DFT results

diamond cubic Si, S_Si center, charge +1, spin 1/2, about C3v symmetry, nucleus: Si with 4 Si at 2.35 to 2.37 Å, 2.35 Å from the atom with the most spin, mean of 9 alike; HSE06 (remark: the isotropic part lacks core polarization); ²⁹Si HFC Axx (principal value of smallest magnitude) 5.40 MHz; middle principal silicon-29 HFC value by magnitude 5.47 MHz; silicon-29 hyperfine interaction along the principal axis of strongest coupling 5.93 MHz
4H-SiC, C_i center, 4H polytype, charge +1, spin 1/2, about C1 symmetry, nucleus: Si with 4 C at 1.82 to 1.87 Å, 1.82 Å from the atom with the most spin; HSE06 (remark: the isotropic part lacks core polarization); ²⁹Si HFC Axx (principal value of smallest magnitude) -22.0 MHz; middle principal silicon-29 HFC value by magnitude -22.5 MHz; silicon-29 hyperfine interaction along the principal axis of strongest coupling -33.3 MHz